Simulation summary

We ran r2SCAN on BaHf(BO3)2 in R-3, No. 148 and found that its ΔE(VB1–VB2) is 0.01 eV.